Task: estimate the DFT (PBE) result for Nb3TaCN3 (Pmm2) (on the lattice of Nb3VCN3).
Answer: DOS within ~0.2 eV of E$_F$ 0.455 states/eV per atom

Q: What does WC give for CoPtNi2 (P4mm)?
A: The DOS within ~0.2 eV of E$_F$ is 1.309 states/eV per atom, the average v$_F$ is 2.772 10⁵ m/s, the degree of spin polarisation around E$_F$ is -70.69 % and the maximum local spin moment is 1.912 Bohr magnetons.

Q: What does PBE+D4 give for AuHg$_3$ (P6$_3$/mmc, hexagonal) (remark: doubtful)?
A: The DOS within ~0.2 eV of E$_F$ is 0.342 states/eV per atom.

Task: estimate the DFT (PBE) result for AgNiCu2Al4 (Pmmm) (+3% biaxial strain in the (001) plane).
Answer: DOS within ~0.2 eV of E$_F$ 0.243 states/eV per atom and ⟨σ$_∥$⟩ (tension positive) 2.963 GPa

Task: estimate the DFT-LDA result for a sheet of CeTe3 (+2% biaxial strain in its plane) (remark: doubtful).
Answer: DOS within ~0.2 eV of E$_F$ 1.596 states/eV per atom and degree of spin polarisation around E$_F$ 78.55 %

Q: What does DFT (PBEsol) give for RuPd$_2$Ni$_3$Si$_3$ (Amm2, orthorhombic) (+3% biaxial (001) strain at constant perpendicular cell length)?
A: The DOS within ~0.2 eV of E$_F$ is 0.532 states/eV per atom, the strain energy per atom is 30.67 meV/atom and the ⟨σ$_∥$⟩ (tension positive) is 12.62 GPa.

Q: What does DFT (PBEsol) give for ordered Co$_2$Ge$_{0.5}$Si$_{0.5}$ (P$\bar{6}$m2, hexagonal)?
A: The DOS within ~0.2 eV of E$_F$ is 0.978 states/eV per atom.

Task: estimate the DFT (PBEsol) result for WMoSi$_2$C$_4$ (P3m1, trigonal) (ε$_{biax}$ = +0.5% in the (0001) plane).
Answer: DOS within ~0.2 eV of E$_F$ 0.386 states/eV per atom, strain energy per atom 0.525 meV/atom and ⟨σ$_∥$⟩ (tension positive) 2.101 GPa